Simulation summary

| compound | symmetry | case | theory | remark | result |
|---|---|---|---|---|---|
| Sr2Fe3O5 | Cmmm | on the lattice of Sr2Cu3O5 | PBEsol+U | - | total magnetic moment per atom 1.19 μB/atom |
| Cs<sub>2</sub>CdZrO<sub>4</sub> | I-4, no. 82 | - | HSE | without LO-TO splitting | highest Γ-point phonon frequency 756 1/cm |
| Pb2HfGeN4 | Cm | - | CAM-B3LYP | - | calculated E<sub>gap</sub> 5.33 eV |
| Cu3Au-type VPt<sub>3</sub> | - | -1% strain applied along the [111] axis | PET-OMat-S (machine-learned potential) | - | strain energy 1.474 meV/atom; uniaxial stress (tension positive) -3.191 GPa |
| GeN3Cl | P21/m | - | GGA-PBEsol | - | average distance from the Ge site to its 9 nearest neighbors 2.776 Å |
| K<sub>2</sub>HSI | P2<sub>1</sub>/m, no. 11 | - | r²SCAN | - | average distance from the I site to its 9 nearest neighbors 3.565 Å |
| BaSnTe<sub>2</sub> | R-3m, no. 166 | - | GGA-PBEsol | - | bulk modulus K 38 GPa |
| SnF<sub>2</sub> (stannous fluoride) | C2/m, no. 12 | - | r2SCAN+rVV10 | - | lowest zone-center optical phonon frequency (negative if imaginary) -168.1 1/cm |